DFT results

Crystal	Symmetry	Case	Theory	Remark	Result
InGaZnO4 quenched into the amorphous state at 270 K ps⁻¹	-	O atom (neighbours Ga at 1.79 Å (which has 4 O), Ga at 1.82 Å (4 O), In at 2.55 Å (4 O); 2.3 Å from the defect) at an O vacancy (charge 0; the missing O was bonded to 2 In and 1 Ga; nearest metals In at 1.0 Å, In at 2.2 Å, Ga at 2.9 Å, Ga at 3.4 Å and Zn at 3.7 Å)	LAK on r²SCAN geometries	such values missed their lab check; a learned potential made the glass; the structure isn't a minimum in HSE06	C_Q (e²qQ/h) of ¹⁷O -5.53 MHz; quadrupolar asymmetry 0.53
alpha-quartz SiO2	P3221	As on Si's site next to N on O's site, charge 0, atom: As with 1 N at 1.66 Å and 3 O at 1.72 to 1.73 Å, part of the defect	PBEsol ΔSCF on r²SCAN geometries	such values missed their lab check	ΔEB(As 3d) relative to As_Si (q = +1) -2.34 eV
RuCpEt(CO)2 adsorbed on amorphous HfO2 with 6.7 OH per nm²	-	non-dissociative adsorption, θ = 0.84 nm⁻²	RPBE-D3//r²SCAN+rVV10	not checked against measurements; one small patch, and a learned potential made the glass	E_slab+ads − E_slab − E_ads,free -1.18 eV